Simulation summary

At the DFT (r2SCAN) level, BiRaO3 [No. 12] shows an occupation n_6s per Bi atom of 1.4, a bismuth 6s band centre (filled states only, valence band top at zero) of -9.01 eV, an occupation n_6p per Bi atom of 1.2, a bismuth 6p band centre (filled states only, valence band top at zero) of -4.82 eV, an occupation n_2p per O atom of 5.1 and an oxygen 2p band centre (filled states only, valence band top at zero) of -2.86 eV.

According to DFT (r2SCAN), ZnPd14Ni [No. 38] has an occupation n_3d per Ni atom of 8.6, a mean energy of the filled nickel 3d states measured from the Fermi level of -2.32 eV, an occupation n_4d per Pd atom of 9.3, a mean energy of the filled palladium 4d states measured from the Fermi level of -2.60 eV, an occupation n_3d per Zn atom of 10 and a mean energy of the filled zinc 3d states measured from the Fermi level of -6.99 eV.